Computed values

Compound; Case; Theory; Remark; Result
EBCHDRu/N2H4 thermal ALD process for Ru on Ru(10-15); doses: 10 Pa for 2 s then 100 Pa for 10 s, with 5 s purges, PhEt: ethylbenzene, chd: 1,3-cyclohexadiene; a mean-field microkinetic model on rev-vdW-DF2 (worse than guessing on published processes); "this model missed its lab check; every site acts as a step edge in the model; the precursor already loosens a ligand as it lands; the model has no sink for the precursor's carbon, so any that stays limits growth; unlimited, CVD-like growth from an endless supply of gas, with solid C favoured"; "net Ru growth per cycle (100 °C) 0.17 atoms/nm²; net Ru growth per cycle (300 °C) 160 atoms/nm²; net Ru growth per cycle (400 °C) 380 atoms/nm²"
RuSi deposition on (110)-oriented, Ru/Si-terminated CsCl-type RuSi by thermal ALD with RuF5 dosed before Si2H6; doses: 10 Pa for 2 s then 100 Pa for 10 s, with 5 s purges; a mean-field microkinetic model on rev-vdW-DF2 (worse than guessing on published processes); "this model missed its lab check; saturation is unsure, as dense layers rebuild the surface; self-limited growth, off the film's composition; the amount may depend on the film's assumed reach"; "net Ru growth per cycle (200 °C) 12 atoms/nm²; net Si growth per cycle (200 °C) 18 atoms/nm²; net Ru growth per cycle (300 °C) 10 atoms/nm²; net Si growth per cycle (300 °C) 15 atoms/nm²; net Ru growth per cycle (400 °C) 20 atoms/nm²; net Si growth per cycle (400 °C) 30 atoms/nm²"